rhombohedral IGZO (R3m, no. 160), point defect Sb_Zn, ordered model, charge +3 by DFT-HSE06 (remark: its small supercell probably lowers the symmetry) → smallest eigenvalue of the on-site force-constant matrix of Sb 34.2 eV/Å², middle eigenvalue of the on-site force-constant matrix of Sb 44.9 eV/Å², Sb self-force constant along the stiffest principal axis 45.1 eV/Å²
wurtzite AlN (P63mc), Sb on Al's site, neutral by DFT-PBEsol → smallest eigenvalue of the on-site force-constant matrix of Sb 16.9 eV/Å², middle eigenvalue of the on-site force-constant matrix of Sb 17.7 eV/Å², Sb self-force constant along the stiffest principal axis 17.7 eV/Å²